DFT results

When SrCa₃Ni [P-1, triclinic] is calculated with r2SCAN+rVV10, the avg. Bader vol. (Sr) is 30.3 Å3, the avg. Bader vol. (Ca) is 33.9 Å3 and the avg. Bader vol. (Ni) is 46.9 Å3. When Ba₃N₂ (tribarium dinitride) [P-3m1, trigonal] is calculated with r2SCAN+rVV10, the avg. Bader vol. (Ba) is 35.0 Å3 and the avg. Bader vol. (N) is 19.9 Å3. We ran DFT (r2SCAN) on Ba₃Mg₃Al₈ [Immm, orthorhombic] and found that its avg. Bader vol. (Ba) is 27.4 Å3, its avg. Bader vol. (Mg) is 15.0 Å3 and its avg. Bader vol. (Al) is 28.7 Å3. We ran DFT (r2SCAN) on Pt₉InSb₂ [P4/mmm, tetragonal] and found that its avg. Bader vol. (Pt) is 17.2 Å3, its avg. Bader vol. (In) is 13.1 Å3 and its avg. Bader vol. (Sb) is 15.0 Å3. We ran DFT (r2SCAN) on YZrB4 [P6/mmm] and found that its avg. Bader vol. (Y) is 13.5 Å3, its avg. Bader vol. (Zr) is 11.8 Å3 and its avg. Bader vol. (B) is 10.4 Å3. We ran r2SCAN+rVV10 on CsYIn₂I₆ [R3, rhombohedral] and found that its avg. Bader vol. (Cs) is 41.5 Å3, its avg. Bader vol. (Y) is 16.2 Å3, its avg. Bader vol. (In) is 32.3 Å3 and its avg. Bader vol. (I) is 54.8 Å3. We ran r2SCAN+U on TlPuF₄ [P4/mmm, tetragonal] and found that its avg. Bader vol. (Tl) is 29.0 Å3, its avg. Bader vol. (Pu) is 18.1 Å3 and its avg. Bader vol. (F) is 14.6 Å3. We ran DFT (r2SCAN) on Sr₇SnN₆ [Pbcn, orthorhombic] and found that its avg. Bader vol. (Sr) is 19.1 Å3, its avg. Bader vol. (Sn) is 15.1 Å3 and its avg. Bader vol. (N) is 21.1 Å3. When KLiMgBr₄ [P2₁/m, monoclinic] is calculated with r2SCAN+rVV10, the avg. Bader vol. (K) is 22.5 Å3, the avg. Bader vol. (Li) is 4.0 Å3, the avg. Bader vol. (Mg) is 6.5 Å3 and the avg. Bader vol. (Br) is 43.2 Å3. We ran DFT (r2SCAN) on Mg₄In₅Al [P4/mmm, tetragonal] and found that its avg. Bader vol. (Mg) is 8.2 Å3, its avg. Bader vol. (In) is 34.4 Å3 and its avg. Bader vol. (Al) is 18.8 Å3. We ran r2SCAN+U on TlHgPuCl6 [P-31c] and found that its avg. Bader vol. (Tl) is 34.4 Å3, its avg. Bader vol. (Hg) is 20.0 Å3, its avg. Bader vol. (Pu) is 20.7 Å3 and its avg. Bader vol. (Cl) is 34.5 Å3. When Ca₂NiRh₃Sn₄ [P-4m2, tetragonal] is calculated with DFT (r2SCAN), the avg. Bader vol. (Ca) is 14.7 Å3, the avg. Bader vol. (Ni) is 17.4 Å3, the avg. Bader vol. (Rh) is 24.4 Å3 and the avg. Bader vol. (Sn) is 22.8 Å3. We ran DFT (r2SCAN) on Li₂PdH₂ [I4/mmm, tetragonal] and found that its avg. Bader vol. (Li) is 3.4 Å3, its avg. Bader vol. (Pd) is 22.6 Å3 and its avg. Bader vol. (H) is 9.7 Å3. When K₂SbCl₃F₂ [P2₁2₁2₁, orthorhombic] is calculated with DFT (r2SCAN), the avg. Bader vol. (K) is 20.7 Å3, the avg. Bader vol. (Sb) is 19.4 Å3, the avg. Bader vol. (Cl) is 34.0 Å3 and the avg. Bader vol. (F) is 15.9 Å3. We ran DFT (r2SCAN) on Ca₂GdRuO₆ [Pc, monoclinic] and found that its avg. Bader vol. (Ca) is 11.4 Å3, its avg. Bader vol. (Gd) is 14.6 Å3, its avg. Bader vol. (Ru) is 9.7 Å3 and its avg. Bader vol. (O) is 13.4 Å3. When Rb₂GeO₂S [P-1, triclinic] is calculated with DFT (r2SCAN), the avg. Bader vol. (Rb) is 27.8 Å3, the avg. Bader vol. (Ge) is 9.9 Å3, the avg. Bader vol. (O) is 18.5 Å3 and the avg. Bader vol. (S) is 38.4 Å3. We ran DFT (r2SCAN) on Y₄Zn₃Sn [R-3m, rhombohedral] and found that its avg. Bader vol. (Y) is 17.8 Å3, its avg. Bader vol. (Zn) is 26.9 Å3 and its avg. Bader vol. (Sn) is 37.4 Å3. When V₃ZnC [Cmcm, orthorhombic] is calculated with DFT (r2SCAN), the avg. Bader vol. (V) is 10.8 Å3, the avg. Bader vol. (Zn) is 16.4 Å3 and the avg. Bader vol. (C) is 10.8 Å3. We ran DFT (r2SCAN) on Zr₂PtP [P2₁/m, monoclinic] and found that its avg. Bader vol. (Zr) is 14.0 Å3, its avg. Bader vol. (Pt) is 24.9 Å3 and its avg. Bader vol. (P) is 20.4 Å3. We ran DFT (r2SCAN) on YScAs2 [P4/mmm] and found that its avg. Bader vol. (Y) is 14.8 Å3, its avg. Bader vol. (Sc) is 11.9 Å3 and its avg. Bader vol. (As) is 32.2 Å3. We ran DFT (r2SCAN) on SrZrF6 [Cmme] and found that its avg. Bader vol. (Sr) is 16.7 Å3, its avg. Bader vol. (Zr) is 9.2 Å3 and its avg. Bader vol. (F) is 14.0 Å3. We ran DFT (r2SCAN) on ZrRuAl₃ [Pm-3m, cubic] and found that its avg. Bader vol. (Zr) is 15.3 Å3, its avg. Bader vol. (Ru) is 32.1 Å3 and its avg. Bader vol. (Al) is 11.4 Å3. When Hf3GeCN [P-3m1] is calculated with DFT (r2SCAN), the avg. Bader vol. (Hf) is 12.5 Å3, the avg. Bader vol. (Ge) is 22.5 Å3, the avg. Bader vol. (C) is 13.5 Å3 and the avg. Bader vol. (N) is 12.3 Å3. When Cu₃Zn₂Al [Cmmm, orthorhombic] is calculated with DFT (r2SCAN), the avg. Bader vol. (Cu) is 14.3 Å3, the avg. Bader vol. (Zn) is 12.3 Å3 and the avg. Bader vol. (Al) is 7.8 Å3. We ran DFT (r2SCAN) on Ca₃Cu₂Si₃ [Cmcm, orthorhombic] and found that its avg. Bader vol. (Ca) is 14.2 Å3, its avg. Bader vol. (Cu) is 20.1 Å3 and its avg. Bader vol. (Si) is 28.0 Å3. We ran DFT (r2SCAN) on CsZn₂(BO₃)F₂ (cesium zinc borate fluoride) [R32, rhombohedral] and found that its avg. Bader vol. (Cs) is 38.7 Å3, its avg. Bader vol. (Zn) is 11.2 Å3, its avg. Bader vol. (B) is 1.7 Å3, its avg. Bader vol. (O) is 16.8 Å3 and its avg. Bader vol. (F) is 19.0 Å3. When Pd₈Se₂S [C2/m, monoclinic] is calculated with DFT (r2SCAN), the avg. Bader vol. (Pd) is 15.9 Å3, the avg. Bader vol. (Se) is 16.1 Å3 and the avg. Bader vol. (S) is 14.2 Å3. When Cs2TiTeS2 [Cmcm] is calculated with r2SCAN+rVV10, the avg. Bader vol. (Cs) is 37.3 Å3, the avg. Bader vol. (Ti) is 10.2 Å3, the avg. Bader vol. (Te) is 53.3 Å3 and the avg. Bader vol. (S) is 30.7 Å3. When Heusler MgNi₂In is calculated with DFT (r2SCAN), the avg. Bader vol. (Mg) is 5.3 Å3, the avg. Bader vol. (Ni) is 16.8 Å3 and the avg. Bader vol. (In) is 18.4 Å3. We ran r2SCAN+rVV10 on C₁₀H₁₄O₅ [P-1, triclinic] and found that its avg. Bader vol. (C) is 8.4 Å3, its avg. Bader vol. (H) is 6.1 Å3 and its avg. Bader vol. (O) is 15.2 Å3. When Hf₂NbNi [P4/mmm, tetragonal] is calculated with DFT (r2SCAN), the avg. Bader vol. (Hf) is 16.0 Å3, the avg. Bader vol. (Nb) is 21.7 Å3 and the avg. Bader vol. (Ni) is 18.0 Å3. When Rb₃Co₂H₉ [P6₃/mmc, hexagonal] is calculated with DFT (r2SCAN), the avg. Bader vol. (Rb) is 28.5 Å3, the avg. Bader vol. (Co) is 11.8 Å3 and the avg. Bader vol. (H) is 10.2 Å3.